Calculated properties

Within transition-state theory on rev-vdW-DF2//r2SCAN+rVV10 (no better than guessing on published processes), the initial uptake of (benzene)(1,3-cyclohexadiene)ruthenium with no inhibitor on adsorbate-free Ru(0001) versus β-phase Si₃N₄(0001) with coverages of 6.0 OH nm⁻² and 6.0 NH nm⁻² (precursor at 10 Pa) (remark: this method missed its lab check on sticking probabilities; first steps on ideal surfaces, not a film's selectivity; the limits are for a further step that takes 1 s or no time; the slab has a lower form; this approach missed its lab check on selectivity; uptake on Ru(0001) may be too high; uptake on hydroxylated Si3N4 may be too low) is found to have a lower limit of log10 of the uptake rate on Ru(0001) over that on hydroxylated Si₃N₄ at 150 °C of 8.9, a lower limit of log10 of the uptake rate on Ru(0001) over that on hydroxylated Si₃N₄ at 250 °C of 8.3, a lower limit of log10 of the uptake rate on Ru(0001) over that on hydroxylated Si₃N₄ at 350 °C of 7.8, an upper limit of lg of the ratio of uptake rates, Ru(0001) over hydroxylated Si₃N₄, at 150 °C of 20.7, an upper limit of lg of the ratio of uptake rates, Ru(0001) over hydroxylated Si₃N₄, at 250 °C of 20.4 and an upper limit of lg of the ratio of uptake rates, Ru(0001) over hydroxylated Si₃N₄, at 350 °C of 20.2.